tetragonal SiS2 [I-42d], -4.5% uniaxial strain along [100], other dimensions held
functional: r²SCAN
energy relative to the unstrained cell: 9.114 meV/atom
uniaxial stress, positive in tension: -3.033 GPa

BiSbTe3, two-dimensional crystal, in-plane strain: +6%, biaxial
functional: PBE+D3
energy relative to the unstrained cell: 54.73 meV/atom
mean in-plane stress, positive in tension: 3.915 N/m

Ga2PAs [P3m1], +2.4% biaxial strain in the (0001) plane
functional: PBE+D3
energy relative to the unstrained cell: 13.04 meV/atom
mean in-plane stress, positive in tension: 3.803 GPa

zinc germanium nitride [R3m], shear strain of +2.25% between the [11-20] and [1-100] directions
functional: revPBE+D3(BJ)
energy relative to the unstrained cell: 1.385 meV/atom
shear stress: 1.786 GPa

vanadium disulfide [Pa-3], biaxially strained by +1% in the (001) plane
functional: CHGNet 0.3.0 (machine-learned potential)
energy relative to the unstrained cell: 2.394 meV/atom
mean in-plane stress, positive in tension: 1.951 GPa

TiPtSi [Pnma], biaxially strained by -1% in the (010) plane
functional: PBEsol
energy relative to the unstrained cell: 3.079 meV/atom
mean in-plane stress, positive in tension: -3.434 GPa

HfZrC2 [R-3m], -3.6% biaxial strain in the (0001) plane, other dimensions held
functional: SevenNet-0 (machine-learned potential)
energy relative to the unstrained cell: 65.26 meV/atom
mean in-plane stress, positive in tension: -24.29 GPa

MgLu2S4 thiospinel, biaxially strained by +1.2% in the (001) plane
functional: PET-OMat-S (machine-learned potential)
energy relative to the unstrained cell: 1.602 meV/atom
mean in-plane stress, positive in tension: 0.838 GPa

15R-silicon carbide [R3m], +1% biaxial strain in (0001), no Poisson relaxation
functional: MEAM (force field)
energy relative to the unstrained cell: 3.941 meV/atom
mean in-plane stress, positive in tension: 5.995 GPa

ordered MoS1.5Se0.5 [Imm2], biaxially strained by -1.5% in the (001) plane
functional: PBE+D3(BJ)
energy relative to the unstrained cell: 4.237 meV/atom
mean in-plane stress, positive in tension: -2.405 GPa

purple plague (AuAl2), under uniaxial strain of +0.8% in the [001] direction
functional: EAM (force field)
energy relative to the unstrained cell: -0.168 meV/atom
uniaxial stress, positive in tension: -0.341 GPa

ZB gallium(III) arsenide, biaxially strained by -2% in the (001) plane
functional: SevenNet-0 (machine-learned potential)
energy relative to the unstrained cell: 5.035 meV/atom
mean in-plane stress, positive in tension: -1.711 GPa

MnFeCo6 [P4/mmm], under uniaxial strain of -2.4% in the [110] direction
functional: LDA
remark: doubtful
energy relative to the unstrained cell: 8.866 meV/atom

Cs2CuScCl6 [P-3m1], biaxially strained by -0.5% in the (11-20) plane
functional: PBEsol
energy relative to the unstrained cell: 0.321 meV/atom
mean in-plane stress, positive in tension: -0.213 GPa

CSi7 [R3], biaxially strained by -0.8% in the (0001) plane
functional: PET-MAD-S 1.6 (machine-learned potential)
energy relative to the unstrained cell: 1.237 meV/atom
mean in-plane stress, positive in tension: -1.603 GPa

SnSb2Te4 [I-4m2], under uniaxial strain of -2% in the [001] direction
functional: PBEsol
energy relative to the unstrained cell: 3.830 meV/atom
uniaxial stress, positive in tension: -2.045 GPa

LaCo2B2 [I4/mmm], biaxially strained by +1.6% in the (001) plane
functional: SevenNet-0 (machine-learned potential)
energy relative to the unstrained cell: 5.448 meV/atom
mean in-plane stress, positive in tension: 4.010 GPa

ordered W0.25Mo0.75N [P-3m1], biaxially strained by +1.5% in the (0001) plane
functional: PET-OMat-S (machine-learned potential)
energy relative to the unstrained cell: 9.715 meV/atom
mean in-plane stress, positive in tension: 9.971 GPa

Al2Cu [C2/m], biaxially strained by +0.5% in the (001) plane
functional: EAM (force field)
energy relative to the unstrained cell: 0.726 meV/atom
mean in-plane stress, positive in tension: 1.711 GPa

yttrium(III) chloride, two-dimensional crystal, in-plane strain: -1.5%, biaxial
functional: PET-OMAD-S (machine-learned potential)
energy relative to the unstrained cell: 1.657 meV/atom
mean in-plane stress, positive in tension: -0.353 N/m

sphalerite zinc telluride, +3% biaxial strain in (001), no Poisson relaxation
functional: r²SCAN
energy relative to the unstrained cell: 16.71 meV/atom
mean in-plane stress, positive in tension: 2.871 GPa

ordered WS0.25Se1.75 [P3m1], biaxially strained by -1% in the (0001) plane
functional: PET-OMAD-S+D3(BJ) (machine-learned potential)
energy relative to the unstrained cell: 3.144 meV/atom
mean in-plane stress, positive in tension: -2.750 GPa

MgZn6O7 [Cm], +1.5% biaxial strain in the (001) plane
functional: SevenNet-0 (machine-learned potential)
energy relative to the unstrained cell: 2.169 meV/atom
mean in-plane stress, positive in tension: 1.866 GPa

HfZr2N3 [I4/mmm], uniaxial [001] strain of +1.6%, laterally clamped
functional: SevenNet-0 (machine-learned potential)
energy relative to the unstrained cell: 4.136 meV/atom
uniaxial stress, positive in tension: 6.660 GPa